First-principles data

chalcopyrite ZnGeSb2
functional: r²SCAN
single-crystal elastic constant C44: 41.04 GPa
isotropic Poisson ratio (VRH): 0.248
speed of sound (longitudinal, polycrystalline): 4.144 km s⁻¹
polycrystalline transverse sound velocity: 2.399 km s⁻¹
Debye temperature Θ_D from the average sound velocity: 259.6 K